monoclinic HfO2 (P21/c), Y on Hf's site next to a vacancy of O, on the O site with 3 Hf neighbours at a mean 2.08 Å, net spin 1 μB at charge 0 and 0 μB at charge -1 by HISS (remark: such values missed their lab check) -> relaxation energy in charge state 0, from the equilibrium geometry of charge state -1 1.02 eV, electron–phonon coupling strength (Huang–Rhys factor) in charge state 0, from the geometry of charge state -1 29, effective vibrational quantum ħΩ at charge 0 along the generalized coordinate Q between charge states 0 and -1 29 meV, relaxation energy in charge state -1, from the equilibrium geometry of charge state 0 0.97 eV, electron–phonon coupling strength (Huang–Rhys factor) in charge state -1, from the geometry of charge state 0 28, effective vibrational quantum ħΩ at charge -1 along the generalized coordinate Q between charge states 0 and -1 28 meV
diamond cubic Si (Fd-3m), nearest-neighbor Te(Si)–Sb(Si) pair, total magnetic moment 0 μB for q = +1 and 1 μB for q = 0 by HSE06 (remark: it has rearranged away from the named sites; depends on the cell's size; such values missed their lab check) -> relaxation energy in charge state +1, from the equilibrium geometry of charge state 0 0.03 eV, electron–phonon coupling strength (Huang–Rhys factor) in charge state +1, from the geometry of charge state 0 1.6, effective vibrational quantum ħΩ at charge +1 along the generalized coordinate Q between charge states +1 and 0 21 meV, relaxation energy in charge state 0, from the equilibrium geometry of charge state +1 0.03 eV, electron–phonon coupling strength (Huang–Rhys factor) in charge state 0, from the geometry of charge state +1 1.5, effective vibrational quantum ħΩ at charge 0 along the generalized coordinate Q between charge states +1 and 0 20 meV
wurtzite AlN (P63mc), nearest-neighbor H(i)–O(N) pair, total magnetic moment 0 μB for q = +2 and 1 μB for q = +1, metastable configuration at q = +2 by r2SCAN (remark: one charge is never the lowest (negative U); the pair isn't bound at some charges; from an extrapolated curve; such values missed their lab check) -> relaxation energy in charge state +1, from the equilibrium geometry of charge state +2 2.77 eV
α-Al2O3 (R-3c), Cu(Al) defect, total magnetic moment 1 μB for q = -1 and 0 μB for q = -2 by HSE06 (remark: such values missed their lab check) -> relaxation energy in charge state -1, from the equilibrium geometry of charge state -2 1.60 eV, electron–phonon coupling strength (Huang–Rhys factor) in charge state -1, from the geometry of charge state -2 41, effective vibrational quantum ħΩ at charge -1 along the generalized coordinate Q between charge states -1 and -2 32 meV, relaxation energy in charge state -2, from the equilibrium geometry of charge state -1 1.53 eV, electron–phonon coupling strength (Huang–Rhys factor) in charge state -2, from the geometry of charge state -1 49, effective vibrational quantum ħΩ at charge -2 along the generalized coordinate Q between charge states -1 and -2 25 meV
4H-SiC, nearest-neighbor V(C)–F(C) pair, C_k–C_k site pair, M(q = 0) = 1 μ_B, M(q = -1) = 0 μ_B by HISS (remark: such values missed their lab check) -> relaxation energy in charge state 0, from the equilibrium geometry of charge state -1 0.81 eV, relaxation energy in charge state -1, from the equilibrium geometry of charge state 0 0.67 eV
low quartz (SiO2), nearest-neighbor V(Si)–Sn(Si) pair, total magnetic moment 0 μB for q = -2 and 1 μB for q = -3 by HISS (remark: the same atoms are lower as another defect; a lower electronic state was found; it has rearranged away from the named sites; one charge is never the lowest (negative U); an unsure charge correction; such values missed their lab check) -> relaxation energy in charge state -2, from the equilibrium geometry of charge state -3 6.46 eV
β-Si3N4, nearest-neighbor H(i)–Si(N) pair, N site, CN = 3 (Si), d_avg = 1.74 Å, M = 0 μB (q = 0), 1 μB (q = -1) by r2SCAN (remark: one charge is never the lowest (negative U); such values missed their lab check) -> relaxation energy in charge state 0, from the equilibrium geometry of charge state -1 1.75 eV
beta-Ga2O3 (C2/m), N on O's site next to a vacancy of O, on the O site with 3 Ga neighbours at a mean 1.91 Å and the O site with 4 Ga neighbours at a mean 2.01 Å, net spin 1 μB at charge 0 and 0 μB at charge -1, in a metastable form at charge -1 by r2SCAN (remark: one charge is never the lowest (negative U); such values missed their lab check) -> relaxation energy in charge state 0, from the equilibrium geometry of charge state -1 1.14 eV, electron–phonon coupling strength (Huang–Rhys factor) in charge state 0, from the geometry of charge state -1 39, effective vibrational quantum ħΩ at charge 0 along the generalized coordinate Q between charge states 0 and -1 24 meV, relaxation energy in charge state -1, from the equilibrium geometry of charge state 0 0.99 eV, electron–phonon coupling strength (Huang–Rhys factor) in charge state -1, from the geometry of charge state 0 32, effective vibrational quantum ħΩ at charge -1 along the generalized coordinate Q between charge states 0 and -1 25 meV